Simulation summary

aqueous C6H16NO3⁺, singlet, protonated at alcohol O ×3 and amine N; ligand, in any protonation state: triethanolamine by B3LYP-D4/C-PCM with no outer waters -> highest normal-mode frequency (harmonic) 3801 1/cm